amorphous InGaZnO4 (a-InGaZnO4), Zn atom (with a share of the trapped electrons; neighbours O at 2.03, 2.04, 2.09 and 2.26 Å; nearest metal In at 2.64 Å; 1.91 Å from the defect) at an O vacancy (charge 0; the missing O was bonded to 1 In, 1 Ga and 2 Zn; nearest metals In at 1.7 Å, Zn at 1.9 Å, Zn at 2.1 Å, Ga at 2.6 Å and In at 3.3 Å) by LAK on r2SCAN geometries (remark: such values missed their lab check; a learned potential made the glass) -> quadrupole coupling C_Q of ⁶⁷Zn -13.1 MHz, field-gradient asymmetry η 0.66